formula & symmetry & system & functional & remark & result \\
\hline
t-ZrO$_2$:Gd (P42/nmc) with 6.25% Gd on the cation sublattice and 1.56% charge-compensating V_O on the O sublattice & - & coherent with the (111) plane of the polar phase at +1% biaxial strain, in its own most stable orientation, one SQS supercell (Zr$_{30}$Gd$_2$O$_{63}$) & r2SCAN+rVV10 & - & V/N$_{cation}$ 34.25 Å^3; mean in-plane stress (tensile positive) 2.6 GPa \\
gas-phase adduct of Ni(CH$_2$CHCH$_2$)$_2$ with Si$_2$H$_6$ preceding the silylation step that forms Ni(CH$_2$CHCH$_2$)(SiH$_3$) and SiH$_3$CH$_2$CHCH$_2$ & - & in the singlet electronic state & ωB97X-D3(BJ) & - & ΔS(298 K, 1 bar) relative to separated reactants -175.1 J/(mol K); r_Ni–Si (extra reactant–reactant bond) 2.23 Å; MBO of the extra Ni–Si bond between the two reactants 0.68; r_C–Si (extra reactant–reactant bond) 2.66 Å; MBO of the extra C–Si bond between the two reactants 0.24; sum of Hirshfeld charges on the atoms of the first reactant 0.16 e \\
amorphous In-Ga-Zn oxide (In:Ga:Zn = 2:2:1) & - & O atom (bonded to 1 In, 2 Ga and 1 Zn; 2.52 Å from the defect) at interstitial H (charge +1; as a hydroxyl; nearest metals Ga at 2.4 Å, In at 2.5 Å, Ga at 2.5 Å, Zn at 2.6 Å and Ga at 2.9 Å) & LAK on r2SCAN geometries & such values missed their lab check; a learned potential made the glass & ¹⁷O quadrupole coupling C_Q (eQV_zz/h) -3.08 MHz \\
CH$_3$C(CH$_3$)NCCH$_3$ adsorbed on the Si-terminated CoSi$_2$(111) surface & - & - & optB88-vdW//rev-vdW-DF2 & the same calculation in rev-vdW-DF2 missed its lab check & energy of formation from CH$_4$(g), NH$_3$(g) and H$_2$(g) 4.12 eV \\
C & Fd-3m & in tension along [211], other stresses relaxed & DFT-r2SCAN & - & deformation energy ΔE at 1% strain in tension 2.0 meV/atom; deformation energy ΔE at 2.5% strain in tension 12.3 meV/atom; deformation energy ΔE at 5% strain in tension 47.2 meV/atom; deformation energy ΔE at 7.5% strain in tension 100.5 meV/atom; deformation energy ΔE at 10% strain in tension 168.3 meV/atom; deformation energy ΔE at 12.5% strain in tension 245.8 meV/atom \\
the gas-phase reaction SiCl(CH3)3 + Si(CH3)(OSiH3)3 → Si(CH3)4 + SiCl(OSiH3)3 & - & second reactant: a molecular model of a methyl; surface modeled: a low-k organosilicate & transition-state theory with Eckart tunneling on ωB97M-V//ωB97X-D3(BJ) & not checked against measurements; another of the model's groups binds in the highest saddle, which may lie too low & decadic logarithm of the reaction rate constant in cm³ per molecule per second at 100 °C in the high-pressure limit -47.4; decadic logarithm of the reaction rate constant in cm³ per molecule per second at 200 °C in the high-pressure limit -40.8; decadic logarithm of the reaction rate constant in cm³ per molecule per second at 300 °C in the high-pressure limit -36.4; decadic logarithm of the reaction rate constant in cm³ per molecule per second at 400 °C in the high-pressure limit -33.4 \\
gaseous GeCl2I2 & - & name: dichlorodiiodogermane & r2SCAN-D4//ωB97X-D3(BJ) & not checked against measurements; probably a little low, as the bonds to iodine come out too short & EA (vertical) 1.52 eV; vertical detachment energy of the anion 3.34 eV \\
amorphous indium gallium zinc oxide with an atomic ratio of In:Ga:Zn = 4:2:3 & - & O atom (bonded to 2 In and 1 Zn; 2.64 Å from the defect) at interstitial H (charge -1; as H on metal; nearest metals Zn at 1.8 Å, In at 1.9 Å, Zn at 3.0 Å, Zn at 3.1 Å and In at 3.2 Å) & HSE06 on r2SCAN geometries & such values missed their lab check; a learned potential made the glass; usually not the lowest form at this charge & ¹⁷O quadrupole coupling C_Q (eQV_zz/h) 5.16 MHz \\
binding of Cl⁻ to [SbCl$_4$(H$_2$O)]⁻ in water to give [SbCl$_5$]²⁻ and H$_2$O & - & - & r2SCAN-D4/SMD//B3LYP-D4 with 12 explicit outer waters & the same calculation in ωB97M-V/SMD missed its lab check; the method's mean absolute error on like measurements is 1.9 log units & log K for binding at 25 °C -2.1 \\
OH-terminated amorphous SiO$_2$ (4.1 OH nm⁻²) & - & C atom (in a molecule with no bond to the surface; bonded to 3 H and C) of intact adsorbed MeCHO, at a coverage of 0.69/nm² & r2SCAN ΔSCF on r2SCAN+rVV10 geometries & its lab check passed, but had no case like this; one small patch, and a learned potential made the glass; the surface is metastable, as it has a lower form; at best metastable, as a reacted form is lower & C 1s XPS peak position on a binding-energy scale zeroed at the adsorbate-free surface's vacuum level and calibrated with one measured line 291.32 eV \\
gaseous Sc(C5Me5)3 & - & - & PBE0-D3(BJ) & - & dipole moment 3.37 D; HOMO eigenvalue -4.84 eV; calculated H-L gap 3.66 eV; zero-point vibrational energy 1753.1 kJ/mol; S°(298 K) 915 J/(mol K); harmonic wavenumber of the strongest infrared band 3026 cm^-1 \\
otherwise H-terminated Si(001)-2×1 & - & band of the rock of SiH3 bonded to Ge (2 modes per cell) at the reacting site after the step SiH4(g) → SiH3* + H* (at the two atoms of one dimer (bare Si and bare Ge)), 2.4 nm² supercell & DFT-PBEsol & not checked against measurements; the product may have lower forms; rough, from few k-points & absolute IR intensity A per cell (E ∥ surface, both directions summed) 23 km/mol \\
Co & P6$_3$/mmc, hexagonal & under [10-10] uniaxial compressive stress & RPBE & - & σ$_{true}$ (compression positive) at compressive strain ε = 7.7% 15.8 GPa; σ$_{true}$ (compression positive) at compressive strain ε = 8% 15.3 GPa; σ$_{true}$ (compression positive) at compressive strain ε = 8.2% 14.7 GPa; σ$_{true}$ (compression positive) at compressive strain ε = 8.5% 12.0 GPa; σ$_{true}$ (compression positive) at compressive strain ε = 9% 8.57 GPa; σ$_{true}$ (compression positive) at compressive strain ε = 10% 0.40 GPa \\
Ru & P6$_3$/mmc, hexagonal & free-standing (0001) slab, 1.07 nm thick,, 5 layers of atoms, upper face decorated with ordered hydrogen adatoms (7.9 nm⁻²), J ∥ [1-100], T = 300 K & PBEsol on rescaled r2SCAN geometries & not checked against measurements & ballistic conductance per unit width at E − E$_F$ = -0.2 eV 20.3 G₀/nm; ballistic conductance per unit width at E − E$_F$ = -0.1 eV 21.8 G₀/nm; ballistic conductance per unit width at E − E$_F$ = +0.1 eV 22.0 G₀/nm; ballistic conductance per unit width at E − E$_F$ = +0.2 eV 22.2 G₀/nm \\
amorphous HfO$_2$ surface with an OH density of 6.7 nm⁻² & - & reaction AlMe3 → AlMe2* + Me* (AlMe3 = trimethylaluminium), 1.19 nm² surface unit cell & HSE06-D3(BJ)//r2SCAN+rVV10 & not checked against measurements; one patch of a glass that a learned potential made & E(adsorbed products) − E(separated reactants) -1.81 eV \\
amorphous Al2O3 with 7.2 OH per nm² & - & reaction O-[C3H9Si]* + MoO2Cl2 → O-MoOCl2(O[C3H9Si])* at a full inhibitor layer of (dimethylamino)trimethylsilane (bound by SiMe3(NMe2) + H* → SiC3H9* + C2H7N; 2.7 per nm²), 1.11 nm² cell, gas at 10 Pa & transition-state theory on HSE06-D3(BJ)//r2SCAN+rVV10 & not checked against measurements; one patch of a glass that a learned potential made; the product can fall back, so it assumes a further step that takes 1 s; the slab has a lower form; with estimated vibrations & log10 of the net rate per site in s⁻¹ at 250 °C, ignoring competing reactions -6.0; log10 of the net rate per site in s⁻¹ at 400 °C, ignoring competing reactions -4.9; log10 of the net rate per site in s⁻¹ at 550 °C, ignoring competing reactions -5.7 \\
Ge_Sn in free-standing puckered monolayer SnSe & - & - & DFT-HSE06 & not checked against measurements & formation energy when neutral (from diamond-structure Ge and α-Sn) 0.46 eV \\
amorphous InGaZnO$_4$ with a low mass density of 4.75 g cm⁻³ & - & O atom (of a hydroxyl; neighbours In at 2.18 Å (which has 5 O), In at 2.20 Å (6 O); H at 0.970 Å; 0.97 Å from the defect) at interstitial H (charge +1; as a hydroxyl; nearest metals In at 2.6 Å, In at 2.6 Å, Ga at 2.8 Å, Zn at 3.4 Å and In at 3.5 Å) & r2SCAN with half a core hole & such values missed their lab check; a learned potential made the glass & ΔE$_{onset}$ (O K-edge XAS, relative to the same atom without the defect) 2.77 eV; defect-induced shift of the same atom's O K-edge absorption centroid 2.06 eV \\
β-Si$_3$N$_4$(0001) with 6.0 NH$_2$/nm² and 6.0 NH/nm² & - & band of the twist of SiH2 bonded to I and N (mixed with the bend of NH bonded to two Si; skeletal bend at SiH2 bonded to I and N; one mode per cell) at the reacting site after the step N-H* + SiH2I2 → N-SiH2I* + HI, 1.5 nm² supercell & DFT-PBEsol & not checked against measurements; the product may have lower forms; rough, from few k-points & absolute IR intensity A per cell (E ∥ surface, both directions summed) 150 km/mol \\
InP(110) surface carrying 10.9 adsorbed fluorine atoms per nm², with no adsorbates beforehand & - & surface unit cell of 1.47 nm² & r2SCAN+rVV10 & a rebuilt layer, which a real surface needn't reach; from a provisional projection & pre-modification mean ICOHP of the back bonds to P that survive, at surface In that becomes bonded to 2 added F -4.61 eV; back-bond strength as mean ICOHP after modification, intact In–P bonds of surface In bonded to 2 added F -4.91 eV \\
Ge–Si bond cleavage in GeH$_3$-SiH$_3$ (a cluster model of SiGe) by HF$_2$⁻ in aqueous solution & - & 3 extra explicit H2O, [etchant] = 1 M, direct route, no adduct & ωB97M-V/C-PCM//B3LYP-D4 & this method missed its lab check & relative Gibbs energy of the pre-reactive complex (25 °C, separated reactants as zero) 36.3 kJ/mol; free-energy barrier from the separated reactants for Ge–F bond formation and Ge–Si bond cleavage with hydrogen transfer at 25 °C 166.7 kJ/mol; G(product complex) − G(separated reactants) at 25 °C 17.9 kJ/mol \\
gas-phase ion-pair formation e⁻ + CuCp(OH2) → CuCp⁻ + H2O⁺ + e⁻ & - & - & ωB97M-V//ωB97X-D3(BJ) & not checked against measurements; a structure keeps a stray imaginary mode & minimum energy thermochemically required for the reaction at 0 K 12.59 eV \\
Al & Fm-3m & under a constant hydrostatic tension of 2 GPa, in shear on (111) along [11-2], other stresses relaxed, stress and strain counted from the hydrostatic state & DFT-r2SCAN & not checked against measurements; in r2SCAN an instability sets in before the peak & ideal shear strength (ISS) taken as the first peak in true stress 3.81 GPa; engineering shear strain at peak shear stress 19.2 % \\
reaction SiF* + H* → HF* + Si* on Co/Si-terminated CoSi(100) & - & - & harmonic transition-state theory on r2SCAN+rVV10//rev-vdW-DF2 & the same calculation in rev-vdW-DF2 missed its lab check on barriers; the slab's lower magnetic state isn't used & log10 k$_{fwd}$ (s⁻¹ per site, unit coverages) at 200 °C -5.5; log10 k$_{fwd}$ (s⁻¹ per site, unit coverages) at 300 °C -2.2; log10 k$_{fwd}$ (s⁻¹ per site, unit coverages) at 400 °C 0.1; log10 of the backward rate constant in site⁻¹ s⁻¹ at 300 °C and unit coverages 8.3 \\